First-principles data

We ran rev-vdW-DF2 on the Mg_Rh defect 4.0 Å below the Rh(110) surface (remark: this method missed its lab check on pure metals) and found that its substitution energy of Mg for Rh relative to bulk Mg and bulk Rh is -0.85 eV and its E_seg (vs. equivalent site 5.2 Å deep, negative when this site is preferred) is -0.06 eV.
We ran BEEF-vdW on rescaled rev-vdW-DF2 geometries on one silicon atom incorporated on the tantalum sublattice of Al3Ta at 1.3 Å below the aluminum-terminated (110) face (Si moves off-site on relaxation) (remark: the same calculation in rev-vdW-DF2 missed its lab check on pure metals) and found that its substitution energy of Si for Ta relative to bulk Si and bulk Ta is 2.19 eV and its E_seg (vs. equivalent site 4.0 Å deep, negative when this site is preferred) is -0.21 eV.
We ran rev-vdW-DF2 on the Si-terminated CoSi2(111) surface with one Si atom at 6.1 Å depth replaced by P (remark: this method missed its lab check on pure metals; the thin clean slab is slightly more stable with its upper planes slid) and found that its ΔE_sub (P from PH3(g) − 3/2 H2(g), Si to Si(s)) is -0.23 eV.
When Ti substituting for one Al atom at a depth of 5.5 Å in Al-terminated γ-TiAl(110) (indexing convention: 4 atoms per unit cell) is calculated with RPBE on rescaled rev-vdW-DF2 geometries (remark: the same calculation in rev-vdW-DF2 missed its lab check on pure metals), the substitution energy of Ti for Al relative to bulk Ti and bulk Al is 0.91 eV.
When chlorine replacing one silicon atom in the topmost atomic plane of the cobalt/silicon-terminated (100) surface of CoSi (Cl moves off-site on relaxation) is calculated with r2SCAN+rVV10 on rescaled rev-vdW-DF2 geometries (remark: the same calculation in rev-vdW-DF2 missed its lab check on pure metals; the slab may have a lower magnetic state; the clean slab may be magnetic), the Cl_Si defect formation energy with chemical potentials fixed by gas-phase HCl minus ½ H2 for Cl and the elemental solid for Si is 0.47 eV.
We ran RPBE on rescaled rev-vdW-DF2 geometries on S in place of one Mo atom 4.6 Å below the Mo(100) surface (remark: the same calculation in rev-vdW-DF2 missed its lab check on pure metals) and found that its substitution energy ΔE_sub (S reservoir: H2S gas minus H2, Mo reservoir: solid Mo) is 2.19 eV.
When Ta substituting for one Ru atom in the first layer of the Ru(10-10) surface is calculated with BEEF-vdW on rescaled rev-vdW-DF2 geometries (remark: the same calculation in rev-vdW-DF2 missed its lab check on pure metals), the substitution energy of Ta for Ru relative to bulk Ta and bulk Ru is -0.90 eV and the E_seg (vs. equivalent site 4.6 Å deep, negative when this site is preferred) is -0.12 eV.
When Si substituting for one Cu atom in the first layer of the Cu(111) surface is calculated with r2SCAN+rVV10 on rescaled rev-vdW-DF2 geometries (remark: the same calculation in rev-vdW-DF2 missed its lab check on pure metals), the substitution energy of Si for Cu relative to bulk Si and bulk Cu is -0.73 eV and the E_seg (vs. equivalent site 4.1 Å deep, negative when this site is preferred) is -0.41 eV.
We ran RPBE on r2SCAN geometries on Na substituting for W in amorphous W2C (average over sites) (remark: not checked against measurements; a learned potential made the glass) and found that its substitution energy relative to bulk Na and bulk W is 1.78 eV.
When Pd substituting for one Al atom at a depth of 4.2 Å in Al/Ni-terminated NiAl(110) is calculated with r2SCAN+rVV10 on rescaled rev-vdW-DF2 geometries (remark: the same calculation in rev-vdW-DF2 missed its lab check on pure metals), the substitution energy of Pd for Al relative to bulk Pd and bulk Al is 1.01 eV.
When the Si_Ir defect 2.2 Å below the Ir(111) surface is calculated with BEEF-vdW on rescaled rev-vdW-DF2 geometries (remark: the same calculation in rev-vdW-DF2 missed its lab check on pure metals), the substitution energy of Si for Ir relative to bulk Si and bulk Ir is -0.69 eV and the E_seg (vs. equivalent site 4.4 Å deep, negative when this site is preferred) is -0.45 eV.
We ran RPBE on rescaled rev-vdW-DF2 geometries on a single B_Al defect in the first atomic layer of RhAl(110) (Al/Rh termination) (remark: the same calculation in rev-vdW-DF2 missed its lab check on pure metals) and found that its ΔE_sub (B from BH3(g) − 3/2 H2(g), Al to Al(s)) is 1.68 eV and its E_seg (vs. equivalent site 4.3 Å deep, negative when this site is preferred) is -0.29 eV.
When germanium replacing one ruthenium atom in the topmost atomic plane of the aluminum/ruthenium-terminated (110) surface of RuAl is calculated with BEEF-vdW on rescaled rev-vdW-DF2 geometries (remark: the same calculation in rev-vdW-DF2 missed its lab check on pure metals), the substitution energy of Ge for Ru relative to bulk Ge and bulk Ru is -0.64 eV and the E_seg (vs. equivalent site 4.2 Å deep, negative when this site is preferred) is -1.74 eV.
We ran RPBE on rescaled rev-vdW-DF2 geometries on Ag occupying a single Si vacancy 4.2 Å below the MnP-type RhSi(011) surface with Si termination (cell edges b₀ < a₀ < c₀) (remark: the same calculation in rev-vdW-DF2 missed its lab check on pure metals) and found that its substitution energy of Ag for Si relative to bulk Ag and bulk Si is 3.43 eV.
We ran rev-vdW-DF2 on Si substituting for one Mo atom at a depth of 1.5 Å in Si-terminated Mo3Si(110) (Si moves off-site on relaxation) (remark: this method missed its lab check on pure metals) and found that its substitution energy of Si for Mo relative to bulk Si and bulk Mo is 0.42 eV and its E_seg (vs. equivalent site 4.1 Å deep, negative when this site is preferred) is -0.64 eV.
We ran BEEF-vdW on rescaled rev-vdW-DF2 geometries on the Ta_Al defect 4.7 Å below the Al(111) surface (remark: the same calculation in rev-vdW-DF2 missed its lab check on pure metals) and found that its substitution energy of Ta for Al relative to bulk Ta and bulk Al is -0.86 eV.
We ran rev-vdW-DF2 on the Si-terminated NiSi2(111) surface with one Si atom at 3.0 Å depth replaced by Nb (remark: this method missed its lab check on pure metals) and found that its substitution energy of Nb for Si relative to bulk Nb and bulk Si is 0.43 eV and its E_seg (vs. equivalent site 4.6 Å deep, negative when this site is preferred) is -0.20 eV.
When substitutional B at the Cu site 1.0 Å below the Al-terminated θ-CuAl2(001) surface is calculated with RPBE on rescaled rev-vdW-DF2 geometries (remark: the same calculation in rev-vdW-DF2 missed its lab check on pure metals), the ΔE_sub (B from BH3(g) − 3/2 H2(g), Cu to Cu(s)) is 0.29 eV and the E_seg (vs. equivalent site 3.5 Å deep, negative when this site is preferred) is -0.40 eV.
We ran r2SCAN+rVV10 on rescaled rev-vdW-DF2 geometries on one tin atom incorporated on the niobium sublattice of NbSi2 at 0.7 Å below the silicon-terminated (10-12) face (Sn moves off-site on relaxation) (remark: the same calculation in rev-vdW-DF2 missed its lab check on pure metals) and found that its substitution energy E_sub (Sn from solid α-Sn, Nb to solid Nb) is 1.66 eV and its E_seg (vs. equivalent site 4.1 Å deep, negative when this site is preferred) is -3.25 eV.
When N in place of one Si atom 2.1 Å below the Sc-terminated ScSi(010) surface (axes c < a < b) is calculated with rev-vdW-DF2 (remark: this method missed its lab check on pure metals; run without spin, though it may be magnetic), the ΔE_sub (N from NH3(g) − 3/2 H2(g), Si to Si(s)) is 1.18 eV and the E_seg (vs. equivalent site 5.4 Å deep, negative when this site is preferred) is -0.38 eV.
We ran r2SCAN+rVV10 on rescaled rev-vdW-DF2 geometries on H substituting for one Si atom at a depth of 3.1 Å in Si-terminated C54 TiSi2(111) (axes a < b < c, H sits at the side of the vacancy, whose formation is included) (remark: the same calculation in rev-vdW-DF2 missed its lab check on pure metals; the clean surface is partly reconstructed) and found that its substitution energy (H taken from gaseous ½ H2, Si returned to solid Si) is 1.40 eV and its E_seg (vs. equivalent site 4.4 Å deep, negative when this site is preferred) is -0.48 eV.
We ran rev-vdW-DF2 on a single Zn-for-Ir substitution 4.4 Å under the mixed Al–Ir termination of IrAl(110) (remark: this method missed its lab check on pure metals) and found that its substitution energy of Zn for Ir relative to bulk Zn and bulk Ir is 1.98 eV.
We ran rev-vdW-DF2 on Br in place of one Co atom in the top plane of the ferromagnetic Co(0001) surface (Br moves off-site on relaxation) (remark: this method missed its lab check on pure metals) and found that its substitutional defect formation energy E_f (Br source: gaseous HBr − ½ H2, Co sink: ferromagnetic solid Co) is -0.71 eV and its E_seg (vs. equivalent site 4.0 Å deep, negative when this site is preferred) is -3.80 eV.
We ran BEEF-vdW on rescaled rev-vdW-DF2 geometries on Sb substituting for one Pd atom in the first layer of the Pd(100) surface (remark: the same calculation in rev-vdW-DF2 missed its lab check on pure metals) and found that its ΔE_sub (Sb from SbH3(g) − 3/2 H2(g), Pd to Pd(s)) is -3.72 eV and its E_seg (vs. equivalent site 3.9 Å deep, negative when this site is preferred) is -0.35 eV.